Calculated properties

According to PET-OMat-S (machine-learned potential), the Mo_Zr defect in Zr2S (P63/mmc, #194) (1 in 16) has a ΔE_sub of 1.75 eV.